{"formula": "CuPd4La2Si3", "sg": "P-4m2", "xc": "r2SCAN meta-GGA", "lanthanum 5d occupation number per atom": 2.1, "La 5d-band center vs. EF (occupied states) [eV]": -2.57, "lanthanum 4f occupation number per atom": 0.2, "La 4f-band center vs. EF (occupied states) [eV]": -2.11, "palladium 4d occupation number per atom": 9.2, "Pd 4d-band center vs. EF (occupied states) [eV]": -3.76}
{"formula": "Ca8Sr6Ba", "sg": "R-3", "xc": "r2SCAN meta-GGA", "barium 5p occupation number per atom": 6.0, "Ba 5p-band center vs. EF (occupied states) [eV]": -14.55}
{"formula": "CH5ClN6", "sg": "P21/c", "xc": "r2SCAN+rVV10", "carbon 2p occupation number per atom": 2.0, "occupied C 2p band center relative to the valence band maximum [eV]": -6.45, "hydrogen 1s occupation number per atom": 0.5, "occupied H 1s band center relative to the valence band maximum [eV]": -7.65, "nitrogen 2p occupation number per atom": 3.5, "occupied N 2p band center relative to the valence band maximum [eV]": -5.38}
{"formula": "Au3Ag2Sr", "sg": "P6/mmm", "xc": "r2SCAN meta-GGA", "silver 4d occupation number per atom": 9.9, "Ag 4d-band center vs. EF (occupied states) [eV]": -5.04, "gold 5d occupation number per atom": 9.8, "Au 5d-band center vs. EF (occupied states) [eV]": -4.63}
{"formula": "SnInZnSe4", "sg": "Imma", "xc": "r2SCAN+rVV10", "zinc 3d occupation number per atom": 10, "Zn 3d-band center vs. EF (occupied states) [eV]": -7.82, "indium 5s occupation number per atom": 1.0, "In 5s-band center vs. EF (occupied states) [eV]": -7.06, "indium 5p occupation number per atom": 1.6, "tin 5s occupation number per atom": 1.6}
{"formula": "Cd4TeSe3", "sg": "R3m", "xc": "r2SCAN+rVV10", "selenium 4p occupation number per atom": 5.2, "occupied Se 4p band center relative to the valence band maximum [eV]": -2.58}
{"formula": "Cd2K2CsCl7", "sg": "I4/mmm", "xc": "r2SCAN+rVV10", "chlorine 3p occupation number per atom": 5.7, "occupied Cl 3p band center relative to the valence band maximum [eV]": -1.16}
{"formula": "C10H6N2S3", "sg": "P21", "xc": "r2SCAN+rVV10", "sulfur 3p occupation number per atom": 3.9, "occupied S 3p band center relative to the valence band maximum [eV]": -3.40}
{"formula": "GaAuAgCu", "sg": "F-43m", "xc": "r2SCAN meta-GGA", "gallium 4s occupation number per atom": 1.4, "Ga 4s-band center vs. EF (occupied states) [eV]": -7.09, "gallium 4p occupation number per atom": 2.7, "Ga 4p-band center vs. EF (occupied states) [eV]": -3.94}
{"formula": "Ru3ZrSc2", "sg": "P-3m1", "xc": "r2SCAN meta-GGA", "scandium 3d occupation number per atom": 1.8, "Sc 3d-band center vs. EF (occupied states) [eV]": -1.85, "zirconium 4d occupation number per atom": 2.9, "Zr 4d-band center vs. EF (occupied states) [eV]": -2.30, "ruthenium 4d occupation number per atom": 7.5, "Ru 4d-band center vs. EF (occupied states) [eV]": -1.85}
{"formula": "Pt3PdMg", "sg": "P21/m", "xc": "r2SCAN meta-GGA", "palladium 4d occupation number per atom": 9.4, "Pd 4d-band center vs. EF (occupied states) [eV]": -2.74, "platinum 5d occupation number per atom": 9.1, "Pt 5d-band center vs. EF (occupied states) [eV]": -3.21}
{"formula": "MoS2O8", "sg": "P-1", "xc": "r2SCAN+U+rVV10", "molybdenum 4d occupation number per atom": 3.7, "occupied Mo 4d band center relative to the valence band maximum [eV]": -3.64, "sulfur 3p occupation number per atom": 1.3, "occupied S 3p band center relative to the valence band maximum [eV]": -6.95, "oxygen 2p occupation number per atom": 4.8, "occupied O 2p band center relative to the valence band maximum [eV]": -3.76}
{"formula": "cubic thorium diphosphate", "xc": "r2SCAN meta-GGA", "thorium 6d occupation number per atom": 1.3, "occupied Th 6d band center relative to the valence band maximum [eV]": -3.44, "thorium 5f occupation number per atom": 0.6, "occupied Th 5f band center relative to the valence band maximum [eV]": -2.31, "phosphorus 3p occupation number per atom": 1.0, "occupied P 3p band center relative to the valence band maximum [eV]": -4.87}
{"formula": "Ag5PdBa6", "sg": "Cmmm", "xc": "r2SCAN meta-GGA", "barium 5p occupation number per atom": 6.0, "Ba 5p-band center vs. EF (occupied states) [eV]": -14.36, "palladium 4d occupation number per atom": 9.7, "Pd 4d-band center vs. EF (occupied states) [eV]": -2.54, "silver 4d occupation number per atom": 9.9, "Ag 4d-band center vs. EF (occupied states) [eV]": -4.96}
{"formula": "C12H17ClN2OS", "sg": "P-1", "xc": "r2SCAN+rVV10", "carbon 2p occupation number per atom": 2.8, "occupied C 2p band center relative to the valence band maximum [eV]": -5.21, "hydrogen 1s occupation number per atom": 0.6, "occupied H 1s band center relative to the valence band maximum [eV]": -5.69, "oxygen 2p occupation number per atom": 4.7, "occupied O 2p band center relative to the valence band maximum [eV]": -5.20}
{"formula": "Sn3Au2Ca2", "sg": "C2/m", "xc": "r2SCAN meta-GGA", "gold 5d occupation number per atom": 9.7, "Au 5d-band center vs. EF (occupied states) [eV]": -4.97, "tin 5s occupation number per atom": 1.7, "Sn 5s-band center vs. EF (occupied states) [eV]": -7.14, "tin 5p occupation number per atom": 3.1, "Sn 5p-band center vs. EF (occupied states) [eV]": -2.92}